Calculated properties

| Formula | System | Functional | Remark | Ground-state QTAIM charge of F [e] | Q<sub>Bader</sub> of F (final state, incl. core-hole charge) [e] | Core-hole-induced increase in the adsorbate's Bader electron count (overestimates CT) |
|---|---|---|---|---|---|---|
| am-Al<sub>2</sub>O<sub>3</sub> with a surface OH concentration of 7.2 per nm² | F atom (bonded to Al of the surface) of reacted SF4 (split into F2OS (with O from the slab, with no bond to the surface), HF (with H from the slab, with no bond to the surface) and F (on Al)), adsorption density 0.90 nm⁻² | r2SCAN on r2SCAN+rVV10 geometries | one small patch, and a learned potential made the glass; the surface is metastable, as it has a lower form; other products may be lower | -0.85 | -0.01 | 0.14 |
| surface-hydroxylated m-HfO<sub>2</sub>(-111) (2.3 OH_t and 2.3 OH_br per nm²) | F atom (bonded to Mo; F-Mo 1.86 Å) of intact adsorbed MoF6, adsorption density 0.76 nm⁻² | r2SCAN on r2SCAN+rVV10 geometries | partly dissociated, with a bond stretched by over 18% | -0.54 | 0.05 | 0.37 |